Simulation summary

Q: What does r2SCAN, for its lowest face give for Sr12(O2)13 (P-1)?
A: The E_surf is 0.33 J m-2.

Q: What does r2SCAN+rVV10, for its lowest face give for FeOBr (iron(III) oxybromide) (Pmmn, no. 59)?
A: The E_surf is 0.13 J m-2 and the ionisation potential (IP) of the facet is 6.91 eV.